Computed values

r2SCAN meta-GGA predicts that Zr3Ga (space group P63/mmc) has a frequency of the lowest Γ-point optical mode (negative values denote imaginary frequencies) of 87.56 cm^-1.